Simulation summary

[SevenNet-l3i5 (machine-learned potential)] YAuCu4 (space group F-43m): formation energy = -0.3 eV per atom
[GGA-PBEsol] In3Ag5O4 (space group C2/m): formation energy = -0.2 eV per atom